crystal	system	theory	remark	adsorption energy with surface reaction, referenced to the gas-phase molecule (exothermic negative) [eV]
GaMe3 adsorbed on Si(100)-(2×1), with one Cl on each dimer atom	coverage 0.85 per nm², reacted: split into GaC2H6Cl (with Cl from the surface, unbound) and CH3 (on Si), 1 Ga-C bond opened	ωB97M-V//r²SCAN+rVV10	not checked against measurements; other products may be lower	-1.21
Cl₂ on α-cristobalite SiO₂(101) with 2.4 trimethylsiloxy and 2.4 OH groups per nm²	coverage 0.61 per nm², reacted: split into CH3Cl (with CH3 from the surface, unbound) and Cl (on Si), 1 Cl-Cl bond opened	HSE06-D3//r²SCAN+rVV10	not checked against measurements; one of several forms of this termination; other products may be lower	-2.65
HF adsorbed on chlorinated monoclinic HfO2(-111), with 2.3 terminal Cl and 6.9 bridging Cl per nm²	coverage 0.76 per nm², reacted: split into F (on Hf) and H (on Cl), 1 F-H bond opened	rev-vdW-DF2//r²SCAN+rVV10	not checked against measurements; other products may be lower	-0.75